{"compound": "Ni5Al3", "space_group": "No. 65", "system": "Al_Ni–V_Ni defect complex, with lattice parameters ordered a < b", "method": "DFT-PBEsol", "remark": "the same calculation in r2SCAN missed its lab check on diffusion in compounds", "E_f,eff (300 °C, stoichiometric composition) [eV]": 1.38}
{"compound": "Zr adatom on ZrSi(111) (CrB-type, Si/Zr-terminated)", "system": "ideal bulk truncation, energetically most favorable termination", "method": "DFT-r2SCAN", "remark": "not checked against measurements; uses lower magnetic states in which it wasn't relaxed", "E_form^eff (T = 300 °C, vs. bulk crystal at exact stoichiometry) [eV]": 2.75}